Simulation summary

Compound, System, Functional, Remark, Shift of the electron barrier (positive if the effective work function rises) [eV]
Al substituting for Ti in a stack of amorphous HfO2 sandwiched between TiN(001) electrodes, "in the electrode's outer plane at interface 1, at a site bonded to 5 N + 1 O, 8.6×10¹³ per cm²", GGA-PBEsol, one site in one model; only its sign was checked against measurements, -0.03
"interstitial O atom in a stack of amorphous Al2O3 between two Mo(110) electrodes, with 6.2 excess O atoms per nm²", "3.5 Å from the electrode's outer plane at interface 1, in the amorphous Al2O3, 8.9×10¹³ per cm²", r²SCAN, one site in one model; the defect moves or rebonds away from this site; only its sign was checked against measurements, 0.31
interstitial O in a stack of orthorhombic Hf0.5Zr0.5O2 between TiN(111) electrodes with 5.6 more O per nm², "1.2 Å from the electrode's outer plane at interface 1, 6.3×10¹³ per cm²", HSE06, one site in one model; the defect moves or rebonds away from this site; run without spin; only its sign was checked against measurements, -0.01
N vacancy in an a-HfO2 stack contacted on both sides by TaN(001) electrodes, "4.5 Å inside the electrode from interface 1, at a site bonded to 6 Ta, 8.0×10¹³ per cm²", r²SCAN, one site in one model; only its sign was checked against measurements, 0.00